| crystal | case | method | remark | isotropic ¹⁷O hyperfine constant A_iso [MHz] | ¹⁷O dipolar hyperfine coupling T (A∥ = a_iso + 2T) [MHz] | e²qQ/h for ¹⁷O [MHz] | N↑ − N↓ in the atom's Voronoi cell [electrons] |
|---|---|---|---|---|---|---|---|
| ferroelectric orthorhombic hafnium oxide | Ta_Hf–Zr_Hf pair, charge 0, spin 1/2, about C1 symmetry, nucleus: O with 3 Hf at 2.03 to 2.14 Å, 3.47 Å from the atom with the most spin | PBEsol on HSE06 geometries | the electron may be partly the host's own | -7.82 | -0.95 | 1.57 | 0.013 |